Computed values

Compound, Space group, Case, Theory, Remark, Result
Al5N3As2, C2, -, DFT (r2SCAN), -, hole mass (harmonic mean over directions) 1.393 m_e
Sr5AgZn4, P4/mmm, -, HISS, -, density of states within about 0.2 eV of the Fermi level 0.590 states/eV per atom
U2RuC2, I4/mmm, -, PBEsol+SOC, -, net magnetic moment 0.03 μB/atom
Y2PtAg, "P4/mmm, #123", -, PET-OMAD-S (machine-learned potential), -, shear modulus (Hill average) 33.61 GPa; Young's modulus (Hill average) 89.37 GPa; elastic constant C11 128.1 GPa; elastic constant C12 72.05 GPa; elastic constant C13 67.82 GPa; elastic constant C33 116.3 GPa
CsAlF4, P-62m, "Hg substituting for Al, 1 in 6", DFT (r2SCAN), -, lattice constant a 9.591 Å; lattice constant c 3.793 Å; mean distance from the doped site to its 6 nearest neighbours 2.157 Å; change in volume per atom 4.524 %
Sr2Sb, I4/mmm, "Ga substituting for Sb, 1 in 10", DFT (LDA), -, calculated gap between filled and empty levels 0.000 eV
Fe4Co4Ni5, "I4/m, #87", -, PET-OMat-S (machine-learned potential), -, formation energy -0.03 eV/atom
MgGaAs, C2, "(100) surface, 11.1 Å film", DFT (r2SCAN), -, electron affinity 4.22 eV
anti-CdI2-type ditantalum carbide, -, -, DFT (PBEsol), -, density of states within about 0.4 eV of the Fermi level 0.280 states/eV per atom; shear modulus (Hill average) 149.5 GPa; Young's modulus (Hill average) 379.1 GPa; elastic constant C11 493.7 GPa; elastic constant C12 168.4 GPa; elastic constant C13 150.6 GPa
(110) CrZn4 surface, "I4/m, #87", 12.6 Å slab, DFT (r2SCAN), -, density of states within about 0.2 eV of the Fermi level 0.295 states/eV per atom; spin polarisation near the Fermi level -14.37 %; largest spin moment on one atom 3.684 μB
(11-20) NaLiBe2P2 surface, "P-3m1, #164", 5.5 Å slab, DFT (LDA), doubtful: it includes the strain energy of another functional's geometry, surface energy 1.05 J/m2
(100) ZrAl2Si surface, "I4/mmm, #139", 9.6 Å slab, MS-PBEl, -, density of states within about 0.2 eV of the Fermi level 0.372 states/eV per atom